{"formula": "Al₄N₃P", "sg": "No. 121", "xc": "MACE-MPA-0 (machine-learned potential)", "elastic tensor component C44 [GPa]": 115.2, "polycrystalline Poisson's ratio ν (Hill average)": 0.286, "estimated Vickers hardness (empirical correlation) [GPa]": 11.65, "isotropic aggregate VP [km/s]": 9.338, "speed of sound (shear waves, polycrystal) [km/s]": 5.109, "Debye temperature (elastic) [K]": 726.9}
{"formula": "SrMgCuZn", "sg": "No. 160", "xc": "MACE-MPA-0 (machine-learned potential)", "elastic tensor component C44 [GPa]": 13.35, "polycrystalline Poisson's ratio ν (Hill average)": 0.285, "isotropic aggregate VP [km/s]": 3.571, "speed of sound (shear waves, polycrystal) [km/s]": 1.957, "Debye temperature (elastic) [K]": 222.2}
{"formula": "Sb₂S₂Se", "sg": "No. 166", "xc": "SevenNet-0+D3(BJ) (machine-learned potential)", "elastic tensor component C44 [GPa]": 11.81, "polycrystalline Poisson's ratio ν (Hill average)": 0.318}
{"formula": "CdZn₅Te₆", "sg": "No. 160", "xc": "PET-OMat-S+D3(BJ) (machine-learned potential)", "elastic tensor component C44 [GPa]": 15.98, "polycrystalline Poisson's ratio ν (Hill average)": 0.325, "isotropic aggregate VP [km/s]": 3.561, "speed of sound (shear waves, polycrystal) [km/s]": 1.812, "Debye temperature (elastic) [K]": 196.3}